DFT results

Q: What does r2SCAN give for the (001) surface of Cu5Ge (C2/m)?
A: The surface energy is 0.70 J/m².

Q: What does r2SCAN give for the (112) surface of TaPt5Be (P4/mmm)?
A: The surface energy is 2.13 J/m².

Q: What does PBEsol give for the (001) surface of Ti3BN (Cmcm)?
A: The surface energy is 2.75 J/m².

Task: estimate the r2SCAN result for the (111) surface of V3Ta3C (Fd-3m).
Answer: surface energy 2.71 J/m²

Task: estimate the r2SCAN result for the (10-11) surface of tungsten tetraboride (P6_3/mmc).
Answer: surface energy 3.05 J/m²

Task: estimate the r2SCAN result for the (3-1-21) surface of Al7GaLa7TlO24 (R3).
Answer: surface energy 1.49 J/m²

Task: estimate the r2SCAN result for the (110) surface of Hf5BeBa24O36 (P-1).
Answer: surface energy 0.66 J/m²

Q: What does r2SCAN give for the (101) surface of Ru2AcGe2 (Fddd)?
A: The surface energy is 1.27 J/m².

Task: estimate the r2SCAN result for the (10-12) surface of Ta4CN3 (P-6m2).
Answer: surface energy 2.91 J/m²

Task: estimate the r2SCAN result for the (10-12) surface of Pt11Ni13 (P-3m1).
Answer: surface energy 1.95 J/m²

Task: estimate the r2SCAN+D4 result for the (120) surface of AlTe3 (Ibam) (remark: perhaps lowered by a distortion).
Answer: surface energy 0.15 J/m²

Q: What does r2SCAN+rVV10 give for the (100) surface of Bi16O7SF32 (P1)?
A: The surface energy is 0.49 J/m².

Q: What does r2SCAN+rVV10 give for the (01-18) surface of AlGaSbAs (R3m)?
A: The surface energy is 0.75 J/m².

Task: estimate the r2SCAN result for the (10-13) surface of Sc3BO2 (P6_3/mmc).
Answer: surface energy 0.44 J/m²

Task: estimate the r2SCAN+U+rVV10 result for the (100) surface of CuGeO3 (C2/m).
Answer: surface energy 0.24 J/m²

Task: estimate the r2SCAN result for the (11-22) surface of Co3W2Si Laves phase.
Answer: surface energy 2.90 J/m²

Q: What does r2SCAN give for the (001) surface of Al2Si2O7 (Pnma)?
A: The surface energy is 1.07 J/m².

Q: What does r2SCAN+U+rVV10 give for the (101) surface of CuMg(OH)4 (P-1)?
A: The surface energy is 0.45 J/m².

Task: estimate the r2SCAN result for the (010) surface of Cu7Se4 (Pnma).
Answer: surface energy 0.31 J/m²

Q: What does r2SCAN+rVV10 give for the (10-11) surface of NaAlSnP2 (R3m) (remark: may be polar)?
A: The surface energy is 0.84 J/m².

Q: What does r2SCAN give for the (110) surface of CrY2B6 (Pbam)?
A: The surface energy is 2.69 J/m².

Task: estimate the r2SCAN+rVV10 result for the (001) surface of Au2PdCs2 (Cmce).
Answer: surface energy 0.53 J/m²

Task: estimate the r2SCAN result for the (001) surface of YNaCs2Br6 (I4/m).
Answer: surface energy 0.20 J/m²

Task: estimate the r2SCAN result for the (10-11) surface of Ta9N4 (R-3m).
Answer: surface energy 2.37 J/m²